Computed values

At the RPBE level, AuGaSr(011) (#44) (remark: relaxed again to a volume 10% larger than its try's) shows an adsorption energy of H2O by RPBE of -0.51 eV.
According to RPBE, BaCe₂O₄(001) (#62) has an adsorption energy of H2O by RPBE of -0.62 eV.